initially bare Cu2O(111) surface at HCl coverage of 9.7 nm⁻², simulation cell with a 1.24 nm² cross-section parallel to the surface / r²SCAN+rVV10 (remark: a rebuilt layer, which a real surface needn't reach; from a provisional projection) / average Cl–Cu ICOHP of added Cl bonded to 2 Cu -2.17 eV / mean Cl-Cu bond order (ICOBI) for added Cl bonded to 2 Cu 0.33